{"compound": "amorphous In-Zn-O with In:Zn = 1:5", "system": "O atom (bonded to 1 In and 3 Zn; to 2 In and 2 Zn without the defect; 1.81 Å from the defect) at an O vacancy (charge +2; the missing O was bonded to 4 Zn; nearest metals Zn at 1.7 Å, Zn at 2.1 Å, Zn at 2.9 Å, Zn at 2.9 Å and Zn at 3.0 Å)", "method": "LAK on r²SCAN geometries", "remark": "such values missed their lab check; a learned potential made the glass", "quadrupole coupling C_Q of ¹⁷O [MHz]": 3.75}
{"compound": "the 180° domain wall on (010) in polar orthorhombic (Pca21) HfO2", "system": "with the tetragonal pattern reversed and the polar layers shifted by half a cell, strained across the polar axis by 0% along a and +1.5% along b", "method": "r²SCAN+rVV10", "remark": "not checked against measurements", "change in polarization across the wall (with oxygen staying in its cation tetrahedron) [μC/cm²]": 103.8, "expansion across the wall [pm]": 4}
{"compound": "an O vacancy near the interface of orthorhombic Hf0.5Zr0.5O2(100) on amorphous SiO2", "system": "5.0 Å into the amorphous SiO2 from interface 1, total charge +1, reaction: Si-H-Si → Si-Si + H on a nearby anion", "method": "HISS + transition-state theory with a kT/h prefactor", "remark": "one path at one site in one model; the end differs between HSE06 and r2SCAN; not checked against measurements", "log10 of the zero-point-corrected reverse rate per second (at 125 °C)": 6.9, "log10 of the zero-point-corrected reverse rate per second (at 400 °C)": 9.6}
{"compound": "bare RuAl(110) surface", "system": "surface Ru atom (bonded to H, 6 Al and 4 Ru, and to C of the adsorbate; 0.1 Å above the adsorbate-free surface's top heavy atom) beside intact adsorbed C2H4, adsorbate coverage of 1.00 per nm²", "method": "PBEsol ΔSCF on r²SCAN+rVV10 geometries", "remark": "its lab check passed, but had no case like this; its calibration, in a metal, may not carry over", "core-level Ru 3d5/2 binding energy (from the Fermi level, calibrated to one measured line) [eV]": 278.72}
{"compound": "InRuSc2", "space_group": "P4/mmm, #123", "method": "r²SCAN", "remark": "not checked against measurements", "electron-phonon coupling constant λ": 0.207, "transport electron-phonon coupling constant λ_tr (along a)": 0.231, "transport electron-phonon coupling constant λ_tr (along c)": 0.221, "logarithmic average phonon energy ω_log [meV]": 15.9}
{"compound": "boron nitride (BN)", "space_group": "P63/mmc, #194", "system": "(10-10) facet, layered hexagonal structure, 17.3 Å slab, relaxed in the 1×1 cell, cut between atomic planes 1.44 Å apart, with B and N outermost on both sides", "method": "r²SCAN+rVV10", "remark": "may be a surface state", "depth of the highest filled level below the vacuum level [eV]": 6.66}
{"compound": "Ti2AlN", "space_group": "P63/mmc", "system": "r2SCAN structure", "method": "HSE06", "product ρλ of resistivity and mean free path (constant mean free path, along a) [×10⁻¹⁶ Ω m²]": 14.0, "product ρλ of resistivity and mean free path (constant mean free path, along c) [×10⁻¹⁶ Ω m²]": 14.5, "product ρλ of resistivity and mean free path (constant mean free path, from the conductivity's mean over directions) [×10⁻¹⁶ Ω m²]": 14.2}
{"compound": "adsorbate-free W(110)", "system": "C atom (in C2H5Zn; bonded to 3 H and C) of reacted ZnEt2 (split into C2H5Zn (on W) and C2H5 (on W)), adsorbate coverage of 0.88 per nm²", "method": "RPBE ΔSCF on r²SCAN+rVV10 geometries", "remark": "its lab check passed, but had no case like this; other products may be lower; a charge-transfer final state, so the main line may lie higher", "core-level C 1s binding energy (from the Fermi level, calibrated to one measured line) [eV]": 284.37}
{"compound": "gas-phase dissociation GeH2MeCl → GeH2Me + Cl", "method": "ωB97M-V//ωB97X-D3(BJ)", "remark": "not checked against measurements", "bond dissociation energy at 0 K [eV]": 4.25}
{"compound": "an adlayer of atomic Cl on Cu(111)", "system": "0.9 nm² cell", "method": "RPBE//rev-vdW-DF2", "remark": "at best metastable in rev-vdW-DF2; lies above a mixture of thinner and denser layers in rev-vdW-DF2", "mean formation energy per adsorbate (11.1 per nm², against Cl2(g)) [eV]": -0.64}
{"compound": "gas-phase reaction Ge(NMe2)2(OH)2 → Ge(NMe2)(OH)2 + NMe2", "method": "CCSD(T)//PBE0-D3(BJ)", "remark": "not checked against measurements", "bond dissociation enthalpy at 298 K [kJ/mol]": 320.4}
{"compound": "otherwise Cl-covered Si(001)-2×1", "system": "reaction H* + H* → H2(g) (recombinative desorption) at the two atoms of one dimer (Si-H and Ge-H), 2.36 nm² cell", "method": "r²SCAN+rVV10", "remark": "other bonds change too; the surface rearranged as it relaxed", "H-H distance at the transition state (a bond that the reaction forms) [Å]": 1.04, "Si-H distance at the transition state (a bond that the reaction breaks) [Å]": 1.64, "Ge-H distance at the transition state (a bond that the reaction breaks) [Å]": 2.10, "lower bound on the transition state's imaginary frequency [cm-1]": 984}
{"compound": "layered hexagonal (held flat) ZnO with Mg on 16.7% of the cation sites", "system": "clamped to the wurtzite phase's (0001) plane at -2% biaxial strain, one quasi-random Zn40Mg8O48 cell", "method": "r²SCAN", "remark": "not checked against measurements", "lattice constant a [Å]": 3.176, "lattice constant c [Å]": 5.208}
{"compound": "gaseous PtBr(CO)", "system": "name: bromo(carbonyl)platinum", "method": "B2GP-PLYP-D3(BJ)//ωB97X-D3(BJ)", "remark": "not checked against measurements", "vertical ionization energy [eV]": 9.72, "adiabatic ionization energy [eV]": 9.54, "anion vertical detachment energy [eV]": 3.93}
{"compound": "isolated V⁰–Bi⁰ atom pair", "system": "state: lowest found, energy reference: free atoms", "method": "scalar-relativistic PBE0", "remark": "not checked against measurements", "interaction energy (0.3 Å apart) [eV]": 10603.5, "interaction energy (0.35 Å apart) [eV]": 7063.7, "interaction energy (0.4 Å apart) [eV]": 4831.7, "interaction energy (0.45 Å apart) [eV]": 3424.2, "interaction energy (0.5 Å apart) [eV]": 2497.3, "interaction energy (0.6 Å apart) [eV]": 1380.8}
{"compound": "AsGeSe", "space_group": "Pnna, #52", "system": "Ru_i", "method": "DD-RSH-CAM", "distance from the Ru atom to its nearest neighbour, As (charge +3) [Å]": 2.31, "distance from the Ru atom to its nearest neighbour, As (charge +2) [Å]": 2.26, "distance from the Ru atom to its nearest neighbour, As (charge +1) [Å]": 2.28, "distance from the Ru atom to its nearest neighbour, As (charge 0) [Å]": 2.28, "distance from the Ru atom to its nearest neighbour, As (charge -1) [Å]": 2.26, "distance from the Ru atom to its nearest neighbour, Ge (charge -2) [Å]": 2.31}